DFT results

crystal  symmetry  theory  result
CsNiCl3  P63/mmc  r2SCAN+U  ferromagnetic stabilization energy at fixed geometry -2.6 meV per magnetic atom; change in the magnetic energy difference (antiparallel minus parallel) per 1% volume increase 0.33 meV per magnetic atom; relative volume excess of the ferromagnetic state over the antiparallel spin state 0.21 %; local moment size ratio mFM/m_AFM 1.00; unsigned change in the stabilisation energy of parallel over antiparallel spins under +1% volumetric strain 0.33 meV per magnetic atom; magnitude of the volume change needed to make the two magnetic orders degenerate 8.1 %
KCuMn3Se4  Cmme  r2SCAN  ferromagnetic stabilization energy at fixed geometry -421.1 meV per magnetic atom; change in the magnetic energy difference (antiparallel minus parallel) per 1% volume increase 6.36 meV per magnetic atom; local moment size ratio mFM/m_AFM 1.06
alpha-CoI2  P-3m1  r2SCAN+rVV10  ferromagnetic stabilization energy at fixed geometry -9.2 meV per magnetic atom; change in the magnetic energy difference (antiparallel minus parallel) per 1% volume increase 0.91 meV per magnetic atom; local moment size ratio mFM/m_AFM 1.00; relative volume excess of the ferromagnetic state over the antiparallel spin state 0.76 %; unsigned change in the stabilisation energy of parallel over antiparallel spins under +1% volumetric strain 0.91 meV per magnetic atom; magnitude of the volume change needed to make the two magnetic orders degenerate 9.6 %
FeBr3  R-3  r2SCAN+rVV10  ferromagnetic stabilization energy at fixed geometry -16.1 meV per magnetic atom; change in the magnetic energy difference (antiparallel minus parallel) per 1% volume increase 0.81 meV per magnetic atom; local moment size ratio mFM/m_AFM 1.00; relative volume excess of the ferromagnetic state over the antiparallel spin state 0.66 %; relative decrease in the AFM stabilization energy for a 1% volume expansion 5.0 %; AFM stabilization energy relative to FM order at identical geometry 16 meV per magnetic atom
Ti2FeIrSb2  R3m  r2SCAN  ferromagnetic stabilization energy at fixed geometry 0.5 meV per magnetic atom; change in the magnetic energy difference (antiparallel minus parallel) per 1% volume increase -0.14 meV per magnetic atom; local moment size ratio mFM/m_AFM 0.90; relative volume excess of the ferromagnetic state over the antiparallel spin state -0.03 %
rutile-type FeF2  -  r2SCAN+U  ferromagnetic stabilization energy at fixed geometry -19.4 meV per magnetic atom; change in the magnetic energy difference (antiparallel minus parallel) per 1% volume increase 0.82 meV per magnetic atom; relative volume excess of the ferromagnetic state over the antiparallel spin state 0.33 %; local moment size ratio mFM/m_AFM 1.00; relative decrease in the AFM stabilization energy for a 1% volume expansion 4.2 %; AFM stabilization energy relative to FM order at identical geometry 19 meV per magnetic atom
NaMnCrBr6  R3  r2SCAN+U  ferromagnetic stabilization energy at fixed geometry 16.0 meV per magnetic atom; change in the magnetic energy difference (antiparallel minus parallel) per 1% volume increase 0.31 meV per magnetic atom; relative volume excess of the ferromagnetic state over the antiparallel spin state 0.15 %; local moment size ratio mFM/m_AFM 1.01
CoF3  C2/c  r2SCAN+U  ferromagnetic stabilization energy at fixed geometry -139.9 meV per magnetic atom; change in the magnetic energy difference (antiparallel minus parallel) per 1% volume increase -2.91 meV per magnetic atom; relative volume excess of the ferromagnetic state over the antiparallel spin state -3.17 %; local moment size ratio mFM/m_AFM 1.02